First-principles data

Calculations on the orthorhombic SrCaPdGa(110) surface in No. 38 (10.7 Å film) with LDA yield a work function Φ of 3.25 eV.
With LDA, we obtain for a (110) film of RuB2 (about 7 Å thick) a work function Φ of 5.61 eV.
With MS0, we obtain for a film with its surfaces parallel to the (0001) planes of Fe (about 8 Å thick, with Ni for the outermost Fe) a work function Φ of 4.66 eV.
With PBEsol, we obtain for a (001) film of InSe (about 9 Å thick) (remark: doubtful) a work function Φ of 4.31 eV.
Calculations on a film with its surfaces parallel to the (100) planes of Y4Al2O (about 11 Å thick (on the ordered crystal's own axes)) with HSE12s (remark: doubtful: this k-mesh is coarse for a metal) yield a work function Φ of 3.03 eV.
Calculations on the (100) surface of TaPtNiCu in I-4m2 (5.7 Å film) with PBEsol yield a work function Φ of 4.86 eV.
Calculations on the (001) surface of Y6Rh5Ga in Immm (21.7 Å film) with HSE06 yield a work function Φ of 3.34 eV.
Calculations on the (010) surface of ScAsTe in Pnma (5.8 Å film) with WC yield a work function Φ of 4.57 eV.